Rb₃TlI₄ [I4/mmm] by r²SCAN+rVV10 -> hole effective mass m_h* in the (001) plane 0.52 mₑ, hole mass parallel to the c-axis 50 mₑ
RbLaTe₂O₈ [C2/c] by r²SCAN shifted to the HSE06 gap -> long-wavelength limit of the optical refractive index n_∞ 1.90, ion-clamped dielectric constant 3.59, refractive index n (λ = 589 nm) 1.93, double refraction at long wavelengths 0.024, Δn at 589 nm 0.030, Abbe coefficient 35
CoPtAsO6 [P-31c] by r²SCAN+U -> magnetic moment at the Co site 2.73 μB, magnetic moment at the Pt site 0.19 μB, magnetic moment at the O site 0.14 μB
Ba₂LaIn₂Bi₄ [C2/m] by r²SCAN+rVV10 -> optical reflectivity R at 450 nm 48 %, optical reflectivity R at 550 nm 46 %, optical reflectivity R at 633 nm 42 %, optical reflectivity R at 650 nm 42 %